We ran HSE06 on the vacancy-magnesium pair (VGa–MgGa) in beta-gallium sesquioxide (space group C2/m) (Ga sites with 4 O ligands, mean bond length 1.84 Å, and 6 O ligands, mean bond length 2.00 Å, net spin moment 2 μB when the charge is -2 and 1 μB when it is -3, metastable geometry at charge -2) (remark: the pair isn't bound at some charges; an unsure charge correction; its two charges lie on unlike sites; such values missed their lab check) and found that its emission linewidth at 0 K for electron capture by the -2 charge state is 0.59 eV.